Computed values

DFT-HSE06 predicts that the F_O-F_O complex in monoclinic zirconia (charge +1, spin 1/2, on the O site with 3 Zr at a mean 2.09 Å and the O site with 3 Zr at a mean 2.09 Å, about C1 symmetry, nucleus: O with 4 Zr at 2.16 to 2.26 Å, 3.91 Å from the atom with the most spin) has a ¹⁷O principal hyperfine coupling constant (smallest in magnitude) of 1.54 MHz, an intermediate-magnitude principal value of the ¹⁷O hyperfine tensor of 1.74 MHz, a ¹⁷O principal hyperfine coupling constant (largest in magnitude) of -6.07 MHz and a core contribution to the ¹⁷O Fermi contact term of 1.66 MHz. DFT-HSE06 predicts that the Hf_Al-Oᵢ complex in sapphire (alumina) (charge +2, spin 1/2, about C1 symmetry, nucleus: O with 4 Al at 1.89 to 1.95 Å, 2.27 Å from the atom with the most spin) has a ¹⁷O principal hyperfine coupling constant (smallest in magnitude) of -0.22 MHz, an intermediate-magnitude principal value of the ¹⁷O hyperfine tensor of -0.24 MHz, a ¹⁷O principal hyperfine coupling constant (largest in magnitude) of -23.6 MHz and a core contribution to the ¹⁷O Fermi contact term of 6.12 MHz. DFT-HSE06 predicts that the Al_Y-Vac_O complex in cubic yttrium oxide (charge +1, spin 1/2, on the Y site with 6 O at a mean 2.28 Å, about C1 symmetry, nucleus: O with 4 Y at 2.21 to 2.35 Å, 2.21 Å from the atom with the most spin) has a ¹⁷O principal hyperfine coupling constant (smallest in magnitude) of -13.9 MHz, an intermediate-magnitude principal value of the ¹⁷O hyperfine tensor of -14.7 MHz, a ¹⁷O principal hyperfine coupling constant (largest in magnitude) of -27.2 MHz and a core contribution to the ¹⁷O Fermi contact term of 2.98 MHz. DFT-HSE06 predicts that the F_O-Ga_Mg complex in magnesium oxide (charge +1, spin 1/2, about C4v symmetry, nucleus: O with 5 Mg at 2.09 to 2.13 Å and 1 Ga at 2.15 Å, 2.15 Å from the atom with the most spin, mean of 4 alike) (remark: this charge is never the stable one) has a ¹⁷O principal hyperfine coupling constant (smallest in magnitude) of -94.8 MHz, an intermediate-magnitude principal value of the ¹⁷O hyperfine tensor of -94.8 MHz, a ¹⁷O principal hyperfine coupling constant (largest in magnitude) of -133 MHz and a core contribution to the ¹⁷O Fermi contact term of 8.89 MHz. DFT-HSE06 predicts that La on Hf's site next to a vacancy of O in HfSiO4 (space group I41/amd) (charge 0, spin 1/2, about Cs symmetry, nucleus: O with 1 Si at 1.64 Å and 2 Hf at 2.11 to 2.32 Å, 3.29 Å from the atom with the most spin, mean of 2 alike) (remark: this charge is never the stable one) has a ¹⁷O principal hyperfine coupling constant (smallest in magnitude) of -2.82 MHz, an intermediate-magnitude principal value of the ¹⁷O hyperfine tensor of -2.98 MHz, a ¹⁷O principal hyperfine coupling constant (largest in magnitude) of -8.36 MHz and a core contribution to the ¹⁷O Fermi contact term of 1.25 MHz. DFT-HSE06 gives the Al_Si-Hᵢ complex in zircon (ZrSiO₄) (charge -1, spin 1/2, about C1 symmetry, nucleus: O with 1 Si at 1.61 Å and 2 Zr at 2.21 to 2.22 Å, 2.22 Å from the atom with the most spin) (remark: this charge is never the stable one) a ¹⁷O principal hyperfine coupling constant (smallest in magnitude) of 3.24 MHz, an intermediate-magnitude principal value of the ¹⁷O hyperfine tensor of 7.45 MHz, a ¹⁷O principal hyperfine coupling constant (largest in magnitude) of 7.94 MHz and a core contribution to the ¹⁷O Fermi contact term of 0.34 MHz. DFT-HSE06 predicts that the C_O-Mg_Hf complex in ordered Hf₀.₅Zr₀.₅O₂ (space group Pc, monoclinic) (polar orthorhombic phase, Hf and Zr in alternate (001) planes, charge -1, spin 1/2, on the O site with 2 Hf and 1 Zr at a mean 2.11 Å, about C1 symmetry, nucleus: O with 1 C at 1.40 Å, 1 Mg at 2.01 Å and 1 Zr at 2.14 Å, 1.4 Å from the atom with the most spin) has a ¹⁷O principal hyperfine coupling constant (smallest in magnitude) of 4.11 MHz, an intermediate-magnitude principal value of the ¹⁷O hyperfine tensor of 6.38 MHz, a ¹⁷O principal hyperfine coupling constant (largest in magnitude) of -56.3 MHz and a core contribution to the ¹⁷O Fermi contact term of 16.2 MHz. DFT-HSE06 predicts that Co on Ti's site in anatase TiO2 (space group I41/amd) (charge -2, spin 3/2, about C2 symmetry, nucleus: O with 2 Ti at 1.83 to 1.92 Å and 1 Co at 2.02 Å, 2.02 Å from the atom with the most spin, mean of 2 alike) has a ¹⁷O principal hyperfine coupling constant (smallest in magnitude) of -11.9 MHz, an intermediate-magnitude principal value of the ¹⁷O hyperfine tensor of -13.2 MHz, a ¹⁷O principal hyperfine coupling constant (largest in magnitude) of -17.4 MHz and a core contribution to the ¹⁷O Fermi contact term of 0.99 MHz. DFT-HSE06 gives the Zn_Ga-Zr_Ga complex in beta-gallium oxide (charge +1, spin 1/2, on the Ga site with 4 O at a mean 1.84 Å and the Ga site with 6 O at a mean 2.00 Å, about C1 symmetry, nucleus: O with 2 Ga at 1.90 to 2.02 Å and 1 Zn at 1.98 Å, with the most spin) a ¹⁷O principal hyperfine coupling constant (smallest in magnitude) of 36.0 MHz, an intermediate-magnitude principal value of the ¹⁷O hyperfine tensor of 36.7 MHz, a ¹⁷O principal hyperfine coupling constant (largest in magnitude) of -290 MHz and a core contribution to the ¹⁷O Fermi contact term of 93.5 MHz. DFT-HSE06 predicts that the F_O-Vac_O complex in alpha-quartz germanium dioxide (space group P3₁21, trigonal) (charge 0, spin 1/2, about C1 symmetry, nucleus: O with 2 Ge at 1.76 to 1.77 Å, 4.38 Å from the atom with the most spin) (remark: this charge is never the stable one) has a ¹⁷O principal hyperfine coupling constant (smallest in magnitude) of -65.6 MHz, an intermediate-magnitude principal value of the ¹⁷O hyperfine tensor of -65.7 MHz, a ¹⁷O principal hyperfine coupling constant (largest in magnitude) of -79.1 MHz and a core contribution to the ¹⁷O Fermi contact term of 2.27 MHz. DFT-HSE06 predicts that the Cu_Zn-Liᵢ complex in zinc oxide (charge +1, spin 1/2, about C1 symmetry, nucleus: O with 1 Cu at 1.89 Å and 3 Zn at 1.98 to 2.04 Å, 1.89 Å from the atom with the most spin) has a ¹⁷O principal hyperfine coupling constant (smallest in magnitude) of -10.5 MHz, an intermediate-magnitude principal value of the ¹⁷O hyperfine tensor of -10.9 MHz, a ¹⁷O principal hyperfine coupling constant (largest in magnitude) of -50.3 MHz and a core contribution to the ¹⁷O Fermi contact term of 10.4 MHz. DFT-HSE06 predicts that the Zr_Hf-Oᵢ complex in o-hafnium oxide (space group Pca2₁, orthorhombic) (charge +1, spin 1/2, about C1 symmetry, nucleus: O with 3 Hf at 2.12 to 2.21 Å and 1 Zr at 2.30 Å, 2.55 Å from the atom with the most spin) (remark: this charge is never the stable one; the electron may be partly the host's own) has a ¹⁷O principal hyperfine coupling constant (smallest in magnitude) of -0.87 MHz, an intermediate-magnitude principal value of the ¹⁷O hyperfine tensor of -1.04 MHz, a ¹⁷O principal hyperfine coupling constant (largest in magnitude) of -9.41 MHz and a core contribution to the ¹⁷O Fermi contact term of 2.05 MHz. DFT-HSE06 predicts that a Hg_Sn center in rutile tin dioxide (charge -1, spin 1/2, about C2h symmetry, nucleus: O with 3 Sn at 2.05 to 2.08 Å, 4.69 Å from the atom with the most spin, mean of 2 alike) has a ¹⁷O principal hyperfine coupling constant (smallest in magnitude) of -5.41 MHz, an intermediate-magnitude principal value of the ¹⁷O hyperfine tensor of -5.43 MHz, a ¹⁷O principal hyperfine coupling constant (largest in magnitude) of -14.9 MHz and a core contribution to the ¹⁷O Fermi contact term of 2.45 MHz. DFT-HSE06 predicts that the Al_Si-P_Si complex in sinoite (disilicon dinitride oxide) (charge +1, spin 1/2, about C1 symmetry, nucleus: O with 2 Si at 1.62 Å, 2.68 Å from the atom with the most spin) has a ¹⁷O principal hyperfine coupling constant (smallest in magnitude) of 0.19 MHz, an intermediate-magnitude principal value of the ¹⁷O hyperfine tensor of 0.28 MHz, a ¹⁷O principal hyperfine coupling constant (largest in magnitude) of -15.6 MHz and a core contribution to the ¹⁷O Fermi contact term of 4.12 MHz. DFT-HSE06 gives the C_Si-Hf_Si complex in alpha-quartz silica (space group P3₂21, trigonal) (charge +1, spin 1/2, about C1 symmetry, nucleus: O with 1 C at 1.30 Å and 1 Si at 1.69 Å, 2.74 Å from the atom with the most spin) a ¹⁷O principal hyperfine coupling constant (smallest in magnitude) of -6.91 MHz, an intermediate-magnitude principal value of the ¹⁷O hyperfine tensor of -7.08 MHz, a ¹⁷O principal hyperfine coupling constant (largest in magnitude) of -13.7 MHz and a core contribution to the ¹⁷O Fermi contact term of 1.38 MHz. DFT-HSE06 gives a Pd_Ti center in tetragonal strontium titanate (space group I4/mcm, tetragonal) (charge -1, spin 1/2, about C1 symmetry, nucleus: O with 1 Ti at 1.93 Å, 1 Pd at 2.00 Å and 4 Sr at 2.65 to 2.83 Å, 2.0 Å from the atom with the most spin) (remark: some of the distortion may be the host's own) a ¹⁷O principal hyperfine coupling constant (smallest in magnitude) of -16.1 MHz, an intermediate-magnitude principal value of the ¹⁷O hyperfine tensor of -16.2 MHz, a ¹⁷O principal hyperfine coupling constant (largest in magnitude) of -27.5 MHz and a core contribution to the ¹⁷O Fermi contact term of 2.42 MHz. DFT-HSE06 gives the Li_Zn-Zn_Ga complex in IGZO (space group P2/m, monoclinic) (Ga and Zn ordered in rows, charge +1, spin 3/2, about C1 symmetry, nucleus: O with 1 Ga at 1.91 Å, 1 Li at 1.97 Å and 1 Zn at 2.03 Å, with the most spin) a ¹⁷O principal hyperfine coupling constant (smallest in magnitude) of 25.0 MHz, an intermediate-magnitude principal value of the ¹⁷O hyperfine tensor of 25.5 MHz, a ¹⁷O principal hyperfine coupling constant (largest in magnitude) of -101 MHz and a core contribution to the ¹⁷O Fermi contact term of 35.9 MHz.